{"compound": "gas-phase proton-transfer reaction PtH₃F₃ + H₂ → PtH₄F₂ + HF", "method": "ωB97X-D3(BJ)", "remark": "a species has a lower, rearranged form; a species is a high-lying triplet, not what would really form", "new Pt–H bond length in the first product [Å]": 1.61, "MBO of the newly formed Pt–H bond in product 1": 0.74, "Pt Hirshfeld charge (first product) [e]": 0.53}